At the PBE+D3(BJ) level, a nanosheet of CrBr<sub>2</sub> (chromium dibromide) (C2/m, monoclinic) (4 layers) (remark: not the ground state) shows an ionization potential (IP) of 4.71 eV.

At the r²SCAN level, CsRb3H4 (Pm-3m) shows an E<sub>mix</sub> (ref. RbH and CsH, both Fm-3m) of 10.69 meV per atom.

According to GGA-PBEsol, the (100) surface of VRh<sub>2</sub>Sn intermetallic (I4/mmm, tetragonal) (4.0 Å film) has a work function φ of 4.64 eV.

According to HSE06@PBE, the (001) surface of rock-salt AgCl (Fm-3m) (16.3 Å film) has a calculated direct gap E<sub>g</sub>,dir of 3.775 eV. In experiments on bulk AgCl (Fm-3m), the smallest direct gap is 5.15 eV.

At the HSE level, BC8 elemental silicon shows a calculated bandgap energy of 0.00 eV. In the lab, it shows a band gap of 0.03 eV (BC8, direct).

At the GGA-PBE level, the (010) surface of InSn intermetallic (C2/m, monoclinic) (11.3 Å film) shows a mean nearest-neighbour (NN) spacing of 3.086 Å, a film thickness t from the outermost nuclear positions of 8.586 Å and a shortest interatomic distance d<sub>min</sub> of 3.060 Å.

According to PBE+D3(BJ), the point defect I<sub>Te</sub> in Hf<sub>2</sub>Se<sub>5</sub>TeZr (P3m1, trigonal) (1 in 4) has an energy of substitution of -0.51 eV.

According to GGA-PBE, the (110) surface of W<sub>2</sub>Mo intermetallic (Cmme, orthorhombic) (5.1 Å film) has a work function φ of 4.24 eV.

According to PBEsol+D3(BJ), a nanosheet of In<sub>2</sub>SeTe (Pmn2<sub>1</sub>, orthorhombic) (2 layers) has an ionization potential (IP) of 5.33 eV.

At the MACE-MPA-0 (machine-learned potential) level, AsNa<sub>2</sub>O<sub>6</sub>Ta (R-3, rhombohedral) shows a G<sub>VRH</sub> of 54.62 GPa, a Young's modulus E in the Hill approximation of 146.1 GPa, a stiffness matrix element C11 of 287.8 GPa, a stiffness matrix element C12 of 91.12 GPa, a stiffness matrix element C13 of 78.09 GPa and a stiffness matrix element C33 of 277.8 GPa.

According to GGA-PBEsol, CNb<sub>2</sub>P (P6<sub>3</sub>/mmc, hexagonal) has a calculated bandgap energy of 0.00 eV.

According to rVV10, a neutral P vacancy in Ca3PI3 (I4132) (28-atom cell, from the pure elements) (remark: doubtful: it includes the strain energy of another functional's geometry) has a formation energy of 4.46 eV.